Computed values

When the Y<sub>2</sub>Re<sub>2</sub>AlSb (010) surface (Amm2) (8.4 Å slab) is calculated with PBEsol, the N(E) within ~0.2 eV of E<sub>F</sub> is 0.598 states/eV per atom.